{"compound": "vapor-phase ligand metathesis of ScH2Br with AlH3 giving ScH3 and AlH2Br", "method": "collision-limit rate theory on ωB97M-V//ωB97X-D3(BJ)", "remark": "not checked against measurements; no saddle was found, and the real rate may be far lower; the pair may be trapped as a complex", "log10 per-collision reaction probability (upper bound, 100 °C, high-pressure limit)": -9.4, "log10 per-collision reaction probability (upper bound, 200 °C, high-pressure limit)": -7.5, "log10 per-collision reaction probability (upper bound, 300 °C, high-pressure limit)": -6.2, "log10 per-collision reaction probability (upper bound, 400 °C, high-pressure limit)": -5.3}
{"compound": "vapor-phase ligand metathesis of Hf(CH3)2Cl2 with Al(CH3)3 giving Hf(CH3)3Cl and Al(CH3)2Cl", "method": "collision-limit rate theory on ωB97M-V//ωB97X-D3(BJ)", "remark": "not checked against measurements; no saddle was found, and the real rate may be far lower; a second search found a slower path, over a saddle", "log10 per-collision reaction probability (upper bound, 100 °C, high-pressure limit)": -3.9, "log10 per-collision reaction probability (upper bound, 200 °C, high-pressure limit)": -2.9, "log10 per-collision reaction probability (upper bound, 300 °C, high-pressure limit)": -2.2, "log10 per-collision reaction probability (upper bound, 400 °C, high-pressure limit)": -1.8}
{"compound": "gas-phase reaction Rh(hfac)(CO)2 + H2O2 → Rh(OOH)(CO)2 + Hhfac", "system": "Hhfac: hexafluoroacetylacetone (enol), hfac: hexafluoroacetylacetonate", "method": "collision-limit rate theory on ωB97M-V//ωB97X-D3(BJ)", "remark": "this method missed its lab check on rates; no saddle was found, and the real rate may be far lower; a second search found a slower path, over a saddle", "log10 per-collision reaction probability (upper bound, 100 °C, high-pressure limit)": -13.0, "log10 per-collision reaction probability (upper bound, 200 °C, high-pressure limit)": -9.8, "log10 per-collision reaction probability (upper bound, 300 °C, high-pressure limit)": -7.8, "log10 per-collision reaction probability (upper bound, 400 °C, high-pressure limit)": -6.4}
{"compound": "the gas-phase protolysis Ti(CH3O)3Br + CH3OH → Ti(CH3O)4 + HBr", "method": "collision-limit rate theory on ωB97M-V//ωB97X-D3(BJ)", "remark": "this method missed its lab check on rates; no saddle was found, and the real rate may be far lower; a second search found a slower path, over a saddle", "log10 per-collision reaction probability (upper bound, 100 °C, high-pressure limit)": -5.5, "log10 per-collision reaction probability (upper bound, 200 °C, high-pressure limit)": -4.5, "log10 per-collision reaction probability (upper bound, 300 °C, high-pressure limit)": -3.9, "log10 per-collision reaction probability (upper bound, 400 °C, high-pressure limit)": -3.5}
{"compound": "gas-phase proton-transfer reaction Ti(CH3O)3I + CH3OH → Ti(CH3O)4 + HI", "method": "collision-limit rate theory on ωB97M-V//ωB97X-D3(BJ)", "remark": "this method missed its lab check on rates; no saddle was found, and the real rate may be far lower; a second search found a slower path, over a saddle", "log10 per-collision reaction probability (upper bound, 100 °C, high-pressure limit)": -3.9, "log10 per-collision reaction probability (upper bound, 200 °C, high-pressure limit)": -3.3, "log10 per-collision reaction probability (upper bound, 300 °C, high-pressure limit)": -2.9, "log10 per-collision reaction probability (upper bound, 400 °C, high-pressure limit)": -2.6}
{"compound": "the gas-phase protolysis Cu(hfac)(vtms) + H2O2 → Cu(vtms)(OOH) + Hhfac", "system": "Hhfac: hexafluoroacetylacetone (enol), hfac: hexafluoroacetylacetonate, vtms: vinyltrimethylsilane, SiC5H12", "method": "collision-limit rate theory on ωB97M-V//ωB97X-D3(BJ)", "remark": "this method missed its lab check on rates; no saddle was found, and the real rate may be far lower", "log10 per-collision reaction probability (upper bound, 100 °C, high-pressure limit)": -15.5, "log10 per-collision reaction probability (upper bound, 200 °C, high-pressure limit)": -11.9, "log10 per-collision reaction probability (upper bound, 300 °C, high-pressure limit)": -9.5, "log10 per-collision reaction probability (upper bound, 400 °C, high-pressure limit)": -7.8}
{"compound": "gas-phase reaction of Al(CH3)2Cl with (CH3)3CNH2 to form Al((CH3)3CNH)(CH3)2 by proton transfer and HCl elimination", "method": "collision-limit rate theory on ωB97M-V//ωB97X-D3(BJ)", "remark": "this method missed its lab check on rates; no saddle was found, and the real rate may be far lower", "log10 per-collision reaction probability (upper bound, 100 °C, high-pressure limit)": -12.4, "log10 per-collision reaction probability (upper bound, 200 °C, high-pressure limit)": -10.2, "log10 per-collision reaction probability (upper bound, 300 °C, high-pressure limit)": -8.7, "log10 per-collision reaction probability (upper bound, 400 °C, high-pressure limit)": -7.7}
{"compound": "gas-phase proton-transfer reaction NiCl2 + H2O2 → Ni(OOH)Cl + HCl", "method": "collision-limit rate theory on ωB97M-V//ωB97X-D3(BJ)", "remark": "this method missed its lab check on rates; no saddle was found, and the real rate may be far lower", "log10 per-collision reaction probability (upper bound, 100 °C, high-pressure limit)": -5.5, "log10 per-collision reaction probability (upper bound, 200 °C, high-pressure limit)": -4.2, "log10 per-collision reaction probability (upper bound, 300 °C, high-pressure limit)": -3.4, "log10 per-collision reaction probability (upper bound, 400 °C, high-pressure limit)": -2.8}
{"compound": "vapor-phase ligand metathesis of HfH3(CH3O) with BH3 giving HfH4 and BH2OCH3", "method": "collision-limit rate theory on ωB97M-V//ωB97X-D3(BJ)", "remark": "not checked against measurements; no saddle was found, and the real rate may be far lower; the pair may be trapped as a complex", "log10 per-collision reaction probability (upper bound, 100 °C, high-pressure limit)": -10.0, "log10 per-collision reaction probability (upper bound, 200 °C, high-pressure limit)": -7.9, "log10 per-collision reaction probability (upper bound, 300 °C, high-pressure limit)": -6.6, "log10 per-collision reaction probability (upper bound, 400 °C, high-pressure limit)": -5.7}